DFT results

Crystal & System & Method & Remark & Nuclear quadrupole coupling constant C_Q of ¹⁷O [MHz] & Asymmetry parameter of the nuclear quadrupole interaction \\
\hline
amorphous 3:2:1 indium-gallium-zinc oxide & O atom (bonded to 2 In, 1 Ga and 1 Zn; 3.22 Å from the defect) at an O vacancy (charge +2; the missing O was bonded to 1 In, 2 Ga and 1 Zn; nearest metals Zn at 2.4 Å, Ga at 2.5 Å, In at 2.8 Å, Ga at 2.9 Å and Ga at 3.5 Å) & r2SCAN meta-GGA & such values missed their lab check; a learned potential made the glass & -2.90 & 0.72 \\